## MgGaAlTe2Se2 (C2)
r2SCAN+rVV10 shifted to the HSE06 gap results
calculated absorption onset relative to the band gap: 0.35 eV
E_onset (direct absorption, α = 10/μm): 3.13 eV
direct contribution to the absorption coefficient at 589 nm: 0.00 per μm
ideal PCE at 0.5 μm absorber thickness (direct transitions only): 7.9 %